Computed values

ZrZnH6 (R-3m, rhombohedral) (at 20 GPa) was studied in DFT-PBE (remark: doubtful), where its density of states within about 0.2 eV of the Fermi level equals 0.047 states/eV per atom.
EuGd2O3 (Imm2, orthorhombic) (+3% uniaxial strain along [100]) was studied in DFT-PBE, where its volume equals 20 Å³ per atom.
ordered K0.5Li0.5Te (P63/mmc, hexagonal) was studied in MACE-MPA-0 (machine-learned potential), where its lowest optical phonon at the zone centre (negative if imaginary) equals -30.96 cm⁻¹.
CoRhLu2C2 (Pmmm, orthorhombic) (+0.75% biaxial strain in the (100) plane) was studied in PET-OMat-S (machine-learned potential), where its volume equals 15 Å³ per atom.